Computed values

## Ti2Nb2Ru [R-3m]
SCAN+rVV10 results
DOS within ~0.2 eV of E<sub>F</sub>: 1.099 states/eV per atom

## La<sub>2</sub>PtGe [Amm2]
PET-OMat-S (machine-learned potential) results
bulk modulus K: 68 GPa